Computed values

Formula	Symmetry	Case	Functional	Work function [eV]
(10-11) Al3 Fe8 surface	R-3m	3.4 Å slab	DFT (r2SCAN)	4.00